DFT results

We ran r²SCAN on Cu4BrCl3 (P-43m) (remark: doubtful: it includes the strain energy of another functional's geometry) and found that its mixing energy relative to CuBr and CuCl in the F-43m structure is 2.043 meV/atom.